Computed values

[HSE06] CuPd2Ca2, thin (100)-oriented layer, about 7 Å thick (on the ordered crystal's own axes): electron work function = 3.28 eV
[PBEsol] V3CrMn (Cmcm), (001) surface, 8.1 Å film: electron work function = 4.79 eV
[PBEsol] PdRh (P-3m1, No. 164), (0001) slab, 8.9 Å film: electron work function = 5.24 eV
[HSE06] Mo5W4 (I4/mmm, No. 139), (110) slab, 6.7 Å film: electron work function = 4.81 eV